As2 Cl1 F1 O6 Ti1 (P3, No. 143) by r2SCAN+D3(BJ) (remark: doubtful) => electron band mass 2.32 m_0
Cd2ZnSe2Te (I-4m2) by GGA-PBEsol => electron band mass 0.05 m_0
Ca4 Se1 Sr2 Te5 (C2/m, No. 12) by GGA-PBEsol (remark: doubtful) => electron band mass 0.34 m_0
Ca1 Cd2 K2 Te4 (C2/m, No. 12) by SOGGA11 => electron band mass 0.33 m_0